Calculated properties

rhombohedral InTe (indium(II) telluride) [R3m], ultrathin sheet, 2 layers by PBE+D3(BJ) => ionization potential 5.0 eV
zinc-blende SiGe [F-43m], (110) surface, 7.8 Å film, hydrogen-capped by DFT (LDA) => ionization potential 4.7 eV
rhombohedral AlGaO3 [R3c], (11-20) surface, 4.9 Å film by WC => ionization potential 6.9 eV
rhombohedral BInP2 [R3m], (11-20) surface, 3.6 Å film by PBEsol+D3(BJ) => ionization potential 5.2 eV
hexagonal AgCuGa2O4 [P-6m2], (11-20) surface, 7.5 Å film by DFT-PBEsol => ionization potential 4.8 eV
WZ aluminium arsenide, (10-10) surface, 6.9 Å film by DFT-HSE06 => ionization potential 5.9 eV [experiment: AlAs (F-43m): ionisation energy 6 eV]
orthorhombic ordered Ga0.8Al0.2P [Imm2], (100) surface, 7.8 Å film by DFT (LDA) => ionization potential 5.6 eV
trigonal AsBrZr [P3m1], ultrathin sheet, 2 layers by optB88-vdW (remark: doubtful) => ionization potential 5.0 eV